ordered MoS<sub>0.75</sub>Se<sub>0.75</sub>Te<sub>0.5</sub> in Pm, neutral tellurium-on-selenium antisite (site 3 of 3), 24-atom cell, from the pure elements
functional: r2SCAN+D3(BJ)
defect formation energy: 0.72 eV

Sb<sub>3</sub>ScSeTe<sub>2</sub> in R3m
functional: MACE-MPA-0 (machine-learned potential)
volume: 29.2 Å3/atom

AuBr, bromine-site tellurium in a sheet, 5.56% Te
functional: HSE06
remark: doubtful: the cells may differ in a second way, such as a distortion that only some of them made, so their differences needn't come from the stated change
CBM depth below vacuum: 5.07 eV

MoNTi in I4<sub>1</sub>md, (110) face, 4.4 Å film
functional: optB88-vdW
workfunction: 3.88 eV

Cu3Au-type MnNi<sub>3</sub>, (111) face, 8.1 Å film
functional: PBEsol
surface energy per unit area: 2.43 J/m^2

2H-SiC in P63mc, (10-10) surface, 16.1 Å film, hydrogen-capped
functional: HSE06@PBE
CBM depth below vacuum: 1.98 eV

ordered Sr<sub>0.5</sub>Ca<sub>0.5</sub>CO<sub>3</sub> in Pmc2<sub>1</sub>, neutral calcium monovacancy, 40-atom cell
functional: PBE
computed max. energy gap near E<sub>F</sub>: 5.231 eV
computed energy gap between occupied and unoccupied states: 0.000 eV

ordered InP<sub>0.25</sub>As<sub>0.5</sub>Sb<sub>0.25</sub> in R3m
functional: PBEsol
cell parameter a: 4.343 Å
c lattice constant: 42.67 Å